DFT results

We ran r2SCAN+U+rVV10 on Co(O2)F2 in P2/c, No. 13 and found that its magnetic moment is 0.6 μB per atom.

We ran DFT (r2SCAN) on iridium-193 Mössbauer spectra of Sr2Ir2Cu in Immm, No. 71 and found that its quadrupole splitting (Ir) is 1.33 mm/s, its field gradient Vzz (Ir) is 8.59 ×10²¹ V/m² and its field gradient's asymmetry (Ir) is 0.20.

We ran DFT (r2SCAN) on HgCrO4 in Cmcm, No. 63 and found that its field gradient Vzz (Hg) is -5.96 ×10²¹ V/m², its field gradient's asymmetry (Hg) is 0.77, its quadrupole coupling size (Hg) is 55.8 MHz and its highest NQR line (Hg) is 30.6 MHz.

When RaRu2O6 in P-31m, No. 162 is calculated with r2SCAN+SOC, the magnetic anisotropy constant is 2.38 MJ/m³ and the magnetic anisotropy energy is 1.0 meV per magnetic atom.

We ran DFT (r2SCAN) on the V_{Nb}⁰ defect in NbCrP in Pnma, No. 62 (niobium-rich environment) and found that its unrelaxed formation energy is 2.94 eV.

We ran r2SCAN+SOC on Mn6CoNi in P4/mmm, No. 123 and found that its magnetic anisotropy constant is 0.30 MJ/m³, its magnetic anisotropy energy is 0.027 meV per magnetic atom, its magnetic anisotropy field is 0.95 T, its magnetic hardness parameter is 0.77 and its bound on the energy product is 129 kJ/m³.

We ran r2SCAN+rVV10 with HSE06 band edges on the Al_{Zr} defect in ZrMo2O8 in C2/m, No. 12 (remark: further charges may be stable) and found that its transition level above valence band (+3/-1) is 1.04 eV and its transition level below conduction band (+3/-1) is 3.25 eV.

We ran r2SCAN with HSE06 band edges on Lu on Nb's site in fergusonite LuNbO4 in C2/c (in the growth that favours it most) and found that its formation energy with Fermi level at valence band top (charge -1) is 4.52 eV and its formation energy with Fermi level at valence band top (charge -2) is 5.90 eV.

When interstitial Cu in hexagonal Li3P in P63/mmc (in the growth that favours it most) is calculated with r2SCAN with HSE06 band edges, the formation energy with Fermi level in mid gap is 0.48 eV.

We ran r2SCAN+rVV10 on Ba2Ni2Si in R-3m and found that its field gradient Vzz (Si) is 4.31 ×10²¹ V/m².

When BaRuO4F in P-1, No. 2 is calculated with DFT (r2SCAN), the electron effective mass is 6.70 electron masses.

We ran DD-RSH-CAM on the V_{Te} defect in rock-salt PbTe in Fm-3m, No. 225 (remark: further charges may be stable) and found that its transition level above valence band (+2/0) is 0.60 eV and its transition level below conduction band (+2/0) is 0.33 eV.

We ran r2SCAN+rVV10 shifted to the HSE06 gap on BaMg2Bi2 in I4/mmm, No. 139 and found that its direct absorption at 589 nm is 26 per μm.

When Ca2CuFeO3S in P4/nmm, No. 129 is calculated with r2SCAN+SOC, the magnetic anisotropy constant is -0.25 MJ/m³ and the magnetic anisotropy energy is -0.17 meV per magnetic atom.

When the W_{Mo} defect in MoO3 in P63/m, No. 176 (chemical potentials set by the host's decomposition products) is calculated with r2SCAN with HSE06 band edges, the formation energy with Fermi level at valence band top (charge +1) is -0.39 eV and the formation energy with Fermi level at valence band top (charge 0) is 0.59 eV.

When Tm(OH)2Cl in Pnma, No. 62 (300 K) is calculated with r2SCAN+rVV10, the heat capacity weighted anharmonic linewidth percent of frequency is 1.6.